isolated Ru adatom on single-layer MoTe2 by r²SCAN+rVV10 (remark: the adatom is metastable, as it's lower once it enters or rearranges the surface) -> nearest-neighbour distance to Te at the preferred adsorption site 2.50 Å, height above the topmost atom of the clean surface at the most stable adsorption site 1.18 Å, Bader partial charge at the energetically preferred site -0.09 e, adatom local spin magnetic moment, magnitude, by Hirshfeld analysis at the energetically most favorable site 1.33 μB